Computed values

PBEsol + Boltzmann transport with electron-phonon scattering gives delta-YH2 in No. 225 (remark: the same calculation in r2SCAN missed its lab check) a phonon-limited electrical resistivity at 295 K of 12.7 μΩ·cm and an electron mean free path λ at 295 K, from the ρλ product and the phonon-limited resistivity of 11.7 nm.

r²SCAN+rVV10//rev-vdW-DF2 gives AlHI2* dissociation to AlI2* + H* on the Al3Sc(111) surface exposing both Al and Sc (remark: the same calculation in rev-vdW-DF2 missed its lab check) an activation barrier relative to the adsorbed reactant of 0.26 eV and an energy of the activated complex relative to the reactant in the gas phase of -2.03 eV.

transition-state theory on r²SCAN+rVV10 predicts that the reaction Ru(tmm)(CO)3 → Ru(tmm)(CO)2* + CO (Ru(tmm)(CO)3 = tricarbonyl(trimethylenemethane)ruthenium) on Cu2O(100) with 5.6×10¹⁴ cm⁻² bridging OH (copper native oxide model) (1.43 nm² cell, gas at 10 Pa) (remark: this method missed its lab check on sticking probabilities; the saddle may be that of another motion) has an activation energy of the reaction from the adsorbed state, from the local Arrhenius slope at 250 °C of 1.16 eV, a log₁₀ of the Arrhenius prefactor for the surface reaction starting from the adsorbed state, in s⁻¹, at 250 °C of 11.8, a log10(k/s⁻¹) from the adsorbed state at 250 °C of 0.6, a log10 of the back-reaction rate constant in s⁻¹ at 250 °C of 6.8 and a log10 of the reactive sticking coefficient at 250 °C of -10.5.

ωB97M-V//ωB97X-D3(BJ) gives the gas-phase dissociation nPrOH → CH3CH2CH2O + H (parent molecule: 1-propanol) (remark: not checked against measurements) a bond cleavage energy at 0 K of 4.33 eV.

HSE06 (relaxed in HSE06) gives a-In-Ga-Zn-O (In:Ga:Zn = 3:1:1) containing an H_i defect (remark: a learned potential made the glass; not checked against measurements; the RPA puts such levels lower in energy) a standard deviation of ε(+1/-1) across sites (hydride only for q = -1) of 0.16 eV.

scalar-relativistic r²SCAN gives an isolated pair of neutral B and Zn atoms (lowest electronic state found, positive if the Zn end is positive) a dipole at 1.4 Å internuclear separation of 1.74 D, a dipole at 1.5 Å internuclear separation of 1.94 D, a dipole at 1.6 Å internuclear separation of 2.12 D, a dipole at 1.8 Å internuclear separation of 1.37 D and a dipole at 2 Å internuclear separation of 1.48 D.

DFT-PBEsol gives randomly distributed Zr_Si substitutional defects in ZrSi in No. 63 (6.2 per 100 lattice sites, or 12% of the Si sites) a ρ_calc of 5.86 g/cm3 and a volumetric strain with respect to the ideal crystal with an equal number of sites (error bar of at least 0.5 percentage points) of 4.4 %.

transition-state theory on r²SCAN+rVV10 gives the reaction [C5H7O2]* + HfCl4 → Cl* + [C5H7O2]HfCl3* at a full inhibitor layer of acetylacetone (enol) (bound by Hacac + OH* → C5H7O2* + H2O; 3.6 per nm²), less one molecule per cell, on amorphous Al2O3 with 7.2 OH per nm² (1.11 nm² cell, gas at 10 Pa) (remark: not checked against measurements; a lower path may exist; from a constrained structure, not a true saddle; one patch of a glass that a learned potential made; the slab has a lower form; the top lies beyond the product, and no barrier on the way was located; the top may be a constrained point on the way into the layer; with estimated vibrations) a log₁₀ of the Arrhenius prefactor for the surface reaction starting from the adsorbed state, in s⁻¹, at 250 °C of 13.1.

LAK on r²SCAN geometries gives an O atom (bonded to 2 Ga and 1 Zn at 1.85 to 1.99 Å) in amorphous InGaZnO4 of low density (5.24 g/cm³) (defect-free, quenched sample 8) (remark: such values missed their lab check; a learned potential made the glass) a C_Q (e²qQ/h) of ¹⁷O of 3.72 MHz.

LAK ΔSCF on r²SCAN geometries predicts that an In atom (neighbours O at 1.97, 2.11, 2.12, 2.23 and 2.26 Å; nearest metal Zn at 3.07 Å) in non-crystalline In–Ga–Zn oxide with [In]:[Ga]:[Zn] = 1:1:4 (defect-free, quenched sample 1) (remark: not checked against measurements; a learned potential made the glass) has an In 3d XPS binding energy shift vs. the mean over In atoms in the defect-free film of -0.34 eV.

CCSD(T)//ωB97X-D3(BJ) gives the gas-phase ion-pair formation e⁻ + FeCl2(CO) → FeCl(CO)⁺ + Cl⁻ + e⁻ (remark: not checked against measurements) a reaction threshold energy from thermochemistry at 0 K of 8.22 eV.

a collision-limit estimate on CCSD(T)//PBE0-D3(BJ) with Lindemann falloff predicts that the gas-phase reaction MeCpH → MeCp + H (MeCpH: 1-methylcyclopentadiene) (remark: not checked against measurements) has a decadic logarithm of the maximum rate coefficient in s⁻¹ at 300 °C in 100 Pa of N2 of -14.0.

a collision-limit estimate on PBE0-D3(BJ) gives the gas-phase reaction SbH2F → SbH2 + F (remark: not checked against measurements) a log10 of the upper limit to the high-pressure-limit rate constant (s⁻¹) at 200 °C of -28.9, a log10 of the upper limit to the high-pressure-limit rate constant (s⁻¹) at 300 °C of -21.0 and a log10 of the upper limit to the high-pressure-limit rate constant (s⁻¹) at 400 °C of -15.4.

transition-state theory on r²SCAN-D4//PBE0-D3(BJ) gives the gas-phase reaction Ru(EtCp)Et(CO)2 + SiH4 → Ru(EtCp)H(CO)2 + SiH3Et (remark: not checked against measurements; oxidative addition wasn't searched) a base-10 logarithm of the per-molecule reaction rate in s⁻¹ at 200 °C and p(co-reactant) = 100 Pa of -29.8, a base-10 logarithm of the per-molecule reaction rate in s⁻¹ at 300 °C and p(co-reactant) = 100 Pa of -24.1 and a base-10 logarithm of the per-molecule reaction rate in s⁻¹ at 400 °C and p(co-reactant) = 100 Pa of -20.1.

optB88-vdW//rev-vdW-DF2 predicts that the cyclopentadienyl detachment step on Al–Co-terminated CoAl(110) (Al(N(CH3)2)2(Cp)* → Al(N(CH3)2)2* + (Cp)*) (remark: this method puts whole depositions too far uphill; the program warned about an electronic state) has a ΔE of reaction with adsorbates at infinite separation of -0.06 eV.

PBE0-D3(BJ)/SMD//B3LYP-D4 gives the aqueous cleavage of the Ge-H bond of GeH(SiH3)2-H (a cluster model of SiGe) by HF (3 further explicit waters, etchant at 1 mol/L, direct path with no adduct) (remark: this method missed its lab check; ωB97M-V's barriers for Ge and SiGe are far above those from measured etch rates) a Gibbs free energy barrier at 25 °C (largest rise from the reactants or any preceding minimum) of 143.6 kJ/mol and a common logarithm of the transition-state theory (TST) rate per bond per second in 1 molar etchant at 25 °C of -12.4.

r²SCAN+rVV10 predicts that wurtzite Al0.67Sc0.33N with La on 16.7% of the cation sites ((0001) film at -1% biaxial strain, one quasi-random Al24Sc16La8N48 cell) (remark: this method missed its lab check) has a kt2 (electromechanical coupling) of 10.5 %.

HSE06 on r²SCAN geometries gives an O atom (bonded to 4 Zn; 3.91 Å from the defect) at interstitial H (charge +1; as a hydroxyl; nearest metals Zn at 2.4 Å, Zn at 2.5 Å, Zn at 2.5 Å, Zn at 2.6 Å and Zn at 2.6 Å) in amorphous gallium zinc oxide with an atomic Ga:Zn ratio of 1:5 (remark: such values missed their lab check; a learned potential made the glass) a C_Q (e²qQ/h) of ¹⁷O of -2.65 MHz.

HSE06+D3(BJ)//r²SCAN+rVV10 predicts that Ag ad-cluster of 6 atoms on Si(111) with full H termination, one H to each top Si atom (unreacted with the surface) (remark: the same calculation in r2SCAN+rVV10 missed its lab check; a larger cell may hold a lower, longer shape; rests on an intact structure that is metastable against reacting with the surface) has an energy of the heaped or upright form less the flat-lying form of -0.09 eV.

LAK + Landauer transport gives N at the Σ3(110) twist GB in bcc Mo (interstitial, 4.75 solute atoms per nm²) (remark: the same calculation in r2SCAN missed its lab check on pure metals' clean boundaries; may not be converged) an added area-specific resistance vs. the undoped boundary of 0.212 fΩ m², an AR of 1.00 fΩ m², a mean probability of electron backscattering at the interface of 52.7 % and a Landauer conductance per unit cross-sectional area of 0.5256 ×10¹⁵ S/m².

ωB97M-V//ωB97X-D3(BJ) predicts that gaseous Si(NMe2)2(OEt)⁺ (cation of: bis(dimethylamido)(ethoxo)silicon) has a lowest-energy spin multiplicity of 1.

optB88-vdW//rev-vdW-DF2 gives decomposition of surface-bound Ir(CO) to Ir* and CO* on Al/Ir-terminated IrAl (110) (remark: the same calculation in rev-vdW-DF2 missed its lab check) an activation barrier relative to the adsorbed reactant of 0.73 eV.

DD-r²SCAN predicts that a hydrogen–arsenic defect pair (H(i)–As(N)) in wurtzite GaN (net spin 1 μB at charge 0 and 0 μB at charge -1, in a metastable form at charge 0) (remark: one charge is never the lowest (negative U)) has a (0/−) CTL above the VBM of 1.91 eV and a (0/−) CTL below the CBM of 1.78 eV.

scalar-relativistic Hartree-Fock predicts that the calcium–iron neutral-atom pair in isolation (lowest electronic state found, spin-unrestricted) (remark: unlike r2SCAN's) has a net number of unpaired electrons at 1.1 Å of 2, a net number of unpaired electrons at 1.2 Å of 2, a net number of unpaired electrons at 1.3 Å of 2, a net number of unpaired electrons at 1.5 Å of 4, a net number of unpaired electrons at 1.6 Å of 4 and a net number of unpaired electrons at 1.8 Å of 4.